Crystal; Case; Method; Remark; Formation energy starting from the H-saturated site, charge state q = +1 [eV]; Formation energy starting from the H-saturated site, charge state q = 0 [eV]; Formation energy starting from the H-saturated site, charge state q = -1 [eV]
Si dangling bond backed by two O and one Si near the SiO2/Si(110) interface; 1.4 Å into a-SiO2 from interface 1, EF = E_VBM(Si), H2 molecule reference; r2SCAN meta-GGA; "one site in one model; not checked against measurements"; 1.21; 1.50; 2.75